CrHfTaO6 [No. 102] / r2SCAN+U / net spin moment 0.0 Bohr magnetons per atom